Within PET-OMat-S+D3(BJ) (machine-learned potential), BaSrTiSnO6 (Pmmm) (at 5 GPa) is found to have a lowest ω_opt(Γ) (< 0 if imaginary) of -199.1 cm-1.

CdAl2SnO6 (P-3m1) was studied in r2SCAN+D3(BJ), where its lowest ω_opt(Γ) (< 0 if imaginary) equals 56.83 cm-1.